Computed values

compound  symmetry  case  theory  remark  result  expt.
Ti4MoC4N  R-3m  Bi substituting for Mo, 1 in 4  r2SCAN  -  energy of substitution 7.91 eV  -
Hf$_{2}$N$_{2}$Se  Immm  (100) surface plane, 7.1 Å thick film  r2SCAN  -  mean nearest-neighbor separation 2.121 Å; slab thickness between the outermost nuclei 5.368 Å; closest atom–atom distance 1.946 Å  -
Ca$_{4}$ZnO$_{5}$ (calcium zinc oxide)  I4  -  LDA  -  electron effective mass m* 0.40 m0  -
Ce5Si3  I4/mcm  neutral Si vacancy (9-fold site), 32-atom cell  PBEsol  -  electronic density of states near the Fermi level (within about 0.4 eV) 3.532 states/eV per atom; spin polarization near the Fermi level 33.15 %; cell spin magnetic moment 13.44 μ_B; max. atomic spin moment m$_{s}$ 0.598 μ_B  -
YZr$_{4}$N$_{4}$ (yttrium zirconium nitride)  I4/m  C incorporated on the N sublattice, on 1 of 16 sublattice sites  PBEsol  -  electronic density of states near the Fermi level (within about 0.4 eV) 0.332 states/eV per atom  -
La3ScSn12  P4/mmm  neutral N interstitial, 32-atom cell  r2SCAN  -  greatest distance moved by any host atom 0.312 Å  -
ordered Cd$_{0.5}$Zn$_{0.5}$O  I$\bar{4}$2d  Al incorporated on the Zn sublattice, on 1 of 8 sublattice sites  r2SCAN+D4  -  energy of substitution -3.92 eV  -
Y$_{2}$Ni$_{4}$CuAs$_{3}$ (yttrium nickel copper arsenide)  P$\bar{4}$m2  neutral As vacancy (4-fold site), 30 atoms per supercell  HISS  doubtful: the average over energy may be far from the value at the Fermi level itself, and can even change the other way  electronic density of states near the Fermi level (within about 0.4 eV) 0.352 states/eV per atom  -
FeAl6  Cmcm  Na substituting for Al (site 2 of 3), 1 in 24  r2SCAN  -  lattice parameter along the a axis 7.426 Å; cell length b 6.460 Å; unit cell dimension c 8.717 Å; ΔV$_{atom}$/V$_{atom}$ 1.814 %  -
LiSnBr$_{3}$ (lithium tin bromide)  -  neutral Li vacancy in a sheet, 20 atoms per supercell  HSE03  doubtful  E$_{vac}$ − E$_{VBM}$ 6.19 eV  -
TiMo$_{2}$TaS$_{8}$ (titanium molybdenum tantalum sulfide)  P$\bar{6}$m2  neutral Mo vacancy, 36-atom cell, chemical potentials of the pure elements  PET-OMat-S (machine-learned potential)  doubtful: it includes the strain energy of another functional's geometry  ΔE$_{f}$ 5.87 eV  -
CsInBr$_{2}$ (cesium indium bromide)  C2/c  (001) surface plane, 6.7 Å thick film  PBEsol  -  E$_{vac}$ − E$_{VBM}$ 4.38 eV  -
Ag$_{2}$Cu$_{3}$F$_{8}$ (silver copper fluoride)  C2/m  (110) surface plane, 10.2 Å thick film  r2SCAN  -  E$_{vac}$ − E$_{VBM}$ 6.71 eV  -
CaAg$_{2}$TeSe$_{4}$  Imma  (110) surface plane, 8.5 Å thick film  HSE06  doubtful: it includes the strain energy of another functional's geometry  surface energy γ 0.17 J/m2  -
Sr4SSe3  P2/c  (010) surface, 8.7 Å film  r2SCAN  -  surface energy γ 0.79 J/m2  -
beta′-Mg$_{9}$Si$_{5}$  -  Bi incorporated on the Si sublattice (site 3 of 3), on 1 of 10 sublattice sites  r2SCAN  -  lattice parameter along the a axis 7.208 Å; unit cell dimension c 12.45 Å; average distance from the impurity site to the 9 nearest atoms 3.033 Å; ΔV$_{atom}$/V$_{atom}$ 3.209 %  -
MgScPt$_{4}$Si$_{2}$ (magnesium scandium platinum silicide)  Amm2  neutral antisite Pt on the Si sublattice (6-fold site), 24-atom cell, chemical potentials of the pure elements  HSE06  doubtful: it includes the strain energy of another functional's geometry  ΔE$_{f}$ 2.27 eV  -
intermetallic FeCo$_{4}$Ga$_{3}$  P4/mmm  neutral antisite Co on the Ga sublattice (8-fold site), 32 atoms per supercell  r2SCAN  -  electronic density of states near the Fermi level (within about 0.4 eV) 0.454 states/eV per atom; spin polarization near the Fermi level -11.50 %; max. atomic spin moment m$_{s}$ 3.043 μ_B  -
intermetallic Sc$_{4}$Pt$_{3}$Ag  R$\bar{3}$m  W incorporated on the Sc sublattice (8-fold site), on 1 of 16 sublattice sites  r2SCAN  -  lattice parameter along the a axis 4.660 Å; unit cell dimension c 23.17 Å; average distance from the impurity site to the 8 nearest atoms 2.753 Å; ΔV$_{atom}$/V$_{atom}$ 0.036 %  -
Y$_{8}$CuSe$_{7}$ (yttrium copper selenide)  I4/mmm  S incorporated on the Se sublattice (site 2 of 2), on 1 of 14 sublattice sites  r2SCAN+SOC  -  electronic density of states near the Fermi level (within about 0.4 eV) 0.427 states/eV per atom  -
CdSiP2  I-42d  -  PBEsol  -  K$_{0}$ 83 GPa  bulk modulus 97 GPa (chalcopyrite)
intermetallic Ir$_{5}$RhAl$_{6}$  Cmmm  -  SevenNet-0 (machine-learned potential)  without LO-TO splitting  maximum zone-center phonon frequency (no LO-TO splitting) 399 cm^-1  -
Na$_{2}$LiRh$_{3}$S$_{6}$ (sodium lithium rhodium sulfide)  R$\bar{3}$  -  PET-OMat-S (machine-learned potential)  -  ΔH$_{f}$ -0.78 eV atom⁻¹  -
CrSiTe$_{3}$  R$\bar{3}$  nanosheet, layer count 1  LDA  -  max. atomic spin moment m$_{s}$ 2.854 μ_B  -